First-principles data

Formula; Symmetry; Theory; Average partial charge on scandium by Bader partitioning [e]; Average partial charge on zirconium by Bader partitioning [e]; Average partial charge on zinc by Bader partitioning [e]
Sc5 Zn3 Zr1; P6_3/mcm; DFT-r2SCAN; 1.26; 0.43; -2.24